Simulation summary

crystal, case, method, remark, result
P6_3/mmc lanthanum (0001)/I4/mmm Sr4P2O (001) stack, -, r2SCAN+rVV10, -, closest atomic contact across the interface 2.93 Å; interfacial dipole 1.34 eV
NbNi3/SiGe (110) Schottky junction, -, r2SCAN with HSE06 band edges, this method failed its lab check, electron Schottky barrier 0.64 eV; hole Schottky barrier 0.40 eV
Fm-3m strontium fluoride (110)/P2_1/c xenon tetrafluoride (10-2), -, r2SCAN+rVV10 with HSE06 band edges, -, VBO (film − the substrate) -1.17 eV; CBO (film − the substrate) 3.26 eV
monolayer molybdenum ditelluride supported on zirconium silicon telluride, -, r2SCAN+rVV10, -, rigid work of separation 0.292 J/m^2; out-of-plane spacing between the 2D layer and the electrode 3.744 Å; work function Φ of the contact 4.914 eV; vacuum level shift on adding the 2D layer -0.039 eV
Mo3La on amorphous Al2O3, -, r2SCAN with HSE06 band edges, a learned potential made the glass; doubtful, hole Schottky barrier 5.014 eV
Fm-3m palladium (111)/Fm-3m barium selenide (100) stack, -, r2SCAN+rVV10, this method failed a lab check: work of separation, work per unit area to separate the interface into two free surfaces 1.45 J/m^2
Ni2In3 on 3C-SiC(001), -, r2SCAN with HSE06 band edges, this method failed its lab check, electron Schottky barrier 0.50 eV; hole Schottky barrier 1.73 eV
crystalline Mg3Mo–a-ZrO2 interface, -, r2SCAN, a learned potential made the glass; this method failed its lab check, "Φm,eff 3.539 eV"
F-43m beryllium telluride (110)/Fd-3m germanium (110) stack, -, r2SCAN+rVV10, -, reversible work per unit area to separate the interface into two free surfaces 1.60 J/m^2; minimum atom–atom separation across the interface 2.24 Å; interfacial dipole -0.41 eV
monolayer arsenene on TiTe2, -, r2SCAN+rVV10, -, rigid work of separation 0.238 J/m^2; out-of-plane spacing between the 2D layer and the electrode 3.60 Å; work function Φ of the contact 5.029 eV; vacuum level shift on adding the 2D layer -0.149 eV
pentatitanium trisilicide/zinc selenide (001) Schottky junction, -, r2SCAN, -, specific interfacial energy 0.39 J/m^2
ZrNi2Si2/cadmium sulfide (000-1) Schottky junction, -, r2SCAN, -, specific interfacial energy 0.33 J/m^2
P42/mnm RuIn3(101) on Pm-3m RbAu(110), -, r2SCAN+rVV10, -, work per unit area to separate the interface into two free surfaces 1.19 J/m^2; closest atomic contact across the interface 2.70 Å; interfacial dipole 1.98 eV
R-3m Y2C(0001) on Pm-3m HoTl(111), -, r2SCAN+rVV10, -, work per unit area to separate the interface into two free surfaces 1.99 J/m^2; closest atomic contact across the interface 3.00 Å; CPD -0.08 eV
Pm-3m TiRe (110)/Ia-3 lutetium oxide (110) stack, -, r2SCAN+rVV10, -, closest atomic contact across the interface 2.00 Å; interfacial dipole 3.26 eV
I-4 ZnAl2Se4(001) on P21/m Bi2In4S9(100), -, r2SCAN+rVV10, -, work per unit area to separate the interface into two free surfaces 0.37 J/m^2; closest atomic contact across the interface 2.20 Å; interfacial dipole 0.93 eV
H interstitial at the interface between GaP and the Si(001) substrate, 1.69×10¹⁴ per cm², r2SCAN, -, relative energy of an interstitial in bulk silicon (main interface site as zero) 0.06 eV; ΔE (main interface site → interfacial interstitial site) 0.00 eV; relative energy of an interstitial in the bulk of GaP (main interface site as zero) 0.42 eV
Pca2_1 hafnium oxide (110)/Pnma yttrium orthoferrite (100), -, r2SCAN+rVV10 with HSE06 band edges, -, VBO (film − the substrate) -0.40 eV; CBO (film − the substrate) 2.01 eV
Fm-3m HfN(100) on C2/c LuNbO4(010), -, r2SCAN+rVV10 with HSE06 band edges, this method failed a lab check: a barrier's change between two metals on one substrate, electron Schottky barrier 0.79 eV; hole Schottky barrier 4.41 eV
Pm-3m ScAl3(110) on Fd-3m Ca2Nb2O7(110), -, r2SCAN+rVV10, this method failed a lab check: work of separation, work per unit area to separate the interface into two free surfaces 1.62 J/m^2
Im-3m molybdenum (110)/Fd-3m silicon (110) stack, -, r2SCAN+rVV10, -, closest atomic contact across the interface 2.42 Å; interfacial dipole -0.15 eV
Ti-terminated orthorhombic perovskite-structured calcium titanate (010)/CuZn (110) interface, -, r2SCAN+rVV10, this method failed a lab check: a work of adhesion's change between two substrates, "reversible work per unit area to separate the interface into two free surfaces 0.91 J/m^2; effective work of adhesion min(W_sep, 2γ_metal) 0.91 J/m^2; Young contact angle θY 116 °"
ZrGa/silicon (110) Schottky junction, -, r2SCAN with HSE06 band edges, this method failed its lab check, electron Schottky barrier 0.24 eV; hole Schottky barrier 0.88 eV
zircon-structured zirconium silicate (100)/rhenium (0001) interface, -, r2SCAN+rVV10, this method failed a lab check: a work of adhesion's change between two substrates, "reversible work per unit area to separate the interface into two free surfaces 1.13 J/m^2; effective work of adhesion min(W_sep, 2γ_metal) 1.13 J/m^2; Young contact angle θY 130 °"